Sc3Ag4Ga2 [C2/m] | DFT-r2SCAN | average atomic basin volume of scandium from Bader analysis 12.0 Å3 | average atomic basin volume of silver from Bader analysis 23.0 Å3 | average atomic basin volume of gallium from Bader analysis 19.9 Å3